* InGa5P2As4 [Cm], neutral In-on-As antisite (site 1 of 4), 36-atom cell: DFT (r2SCAN) mean outward shift of the defect site's first shell of neighbours 0.121 Å, largest shift of a host atom 0.163 Å
* Ag2FeGeSe4 [Pmn2_1], neutral selenium vacancy (V_Se) (site 3 of 3), supercell of 32 atoms: DFT (PBEsol) mean outward shift of the defect site's first shell of neighbours -0.665 Å, largest shift of a host atom 1.311 Å
* Ba6PN2 [P-1], neutral barium vacancy (V_Ba) (next to 2 N and 1 P), supercell of 36 atoms: DFT (r2SCAN) mean outward shift of the defect site's first shell of neighbours 0.413 Å, largest shift of a host atom 0.526 Å
* In2Al5Sb7 [I-4m2], neutral antimony vacancy (V_Sb) (site 4 of 4), supercell of 28 atoms: DFT (PBEsol) mean outward shift of the defect site's first shell of neighbours -0.227 Å, largest shift of a host atom 1.229 Å
* RuIr3O8 [R-3], neutral oxygen vacancy (V_O) (next to 2 Ir and 1 Ru), supercell of 24 atoms: DFT (r2SCAN) mean outward shift of the defect site's first shell of neighbours -0.023 Å, largest shift of a host atom 0.075 Å
* Hf2ZrAgN [P4/mmm], neutral hafnium-on-zirconium antisite defect (Hf_Zr), supercell of 30 atoms: DFT (r2SCAN) mean outward shift of the defect site's first shell of neighbours -0.037 Å, largest shift of a host atom 0.037 Å
* Mo2Ru3Si3Ge2 [P2/m], neutral germanium vacancy (V_Ge), supercell of 30 atoms: DFT (r2SCAN) mean outward shift of the defect site's first shell of neighbours -0.036 Å, largest shift of a host atom 0.243 Å
* MoCo2Al [Fm-3m], neutral cobalt-on-molybdenum antisite defect (Co_Mo), supercell of 32 atoms: DFT (PBEsol) mean outward shift of the defect site's first shell of neighbours 0.002 Å, largest shift of a host atom 0.042 Å
* Ca3Cu8Ga3 [P-1], neutral gallium-on-copper antisite defect (Ga_Cu) (next to 3 Ca, 3 Cu and 4 Ga), supercell of 28 atoms: DFT (r2SCAN) mean outward shift of the defect site's first shell of neighbours 0.047 Å, largest shift of a host atom 0.144 Å
* Hf2VS4Se2 [P-3m1], neutral Hf-on-V antisite, 36-atom cell: r2SCAN+D3(BJ) mean outward shift of the defect site's first shell of neighbours 0.099 Å, largest shift of a host atom 0.099 Å
* Mg4Ag3Ge [R-3m], neutral germanium vacancy (V_Ge), supercell of 32 atoms: DFT (r2SCAN) mean outward shift of the defect site's first shell of neighbours -0.077 Å, largest shift of a host atom 0.089 Å
* ZrSiC2 [P3m1], neutral silicon vacancy (V_Si), supercell of 36 atoms: DFT (r2SCAN) mean outward shift of the defect site's first shell of neighbours 0.395 Å, largest shift of a host atom 0.532 Å